DFT results

Compound, Symmetry, Theory, Density [g/cm³], Energy above competing phases [meV/atom], Cohesive energy [eV/atom]
NaBiS2, R-3m, r2SCAN meta-GGA, 5.14, -95, 3.20